TaP (tantalum phosphide) (space group I4$_{1}$md) | r2SCAN meta-GGA | isotropic shear modulus μ (Hill approximation): 124.8 GPa | VRH-averaged elastic modulus E: 313.0 GPa | C11: 371.5 GPa | C12: 165.2 GPa | C13: 135.2 GPa | C33: 308.4 GPa
CdZn3Te4 (space group P-43m) | DFT (PBEsol) | isotropic shear modulus μ (Hill approximation): 20.72 GPa | VRH-averaged elastic modulus E: 54.32 GPa | C11: 65.60 GPa | C12: 38.85 GPa | C44: 27.79 GPa
Al$_{2}$NP (space group P3m1) | DFT (PBE) | isotropic shear modulus μ (Hill approximation): 56.18 GPa | VRH-averaged elastic modulus E: 144.2 GPa | C11: 177.9 GPa | C12: 77.59 GPa | C13: 62.07 GPa | C33: 247.2 GPa
galena (PbS) (space group Fm-3m) | vdW-DF-cx | isotropic shear modulus μ (Hill approximation): 31.87 GPa | VRH-averaged elastic modulus E: 80.76 GPa | C11: 148.9 GPa | C12: 12.23 GPa | C44: 18.05 GPa; vs experiment: shear modulus = 32.6 GPa (galena), Young's modulus = 71.5 GPa (galena), C11 = 127 GPa (rock salt, 300 K), C12 = 29.8 GPa (300 K), C44 = 24.8 GPa (galena, single crystal, 298 K)